- Al3ZnSc3Ge2(10-10) slab (space group P-62m), 5.9 Å thin film: HISS calculated Eg 0.00 eV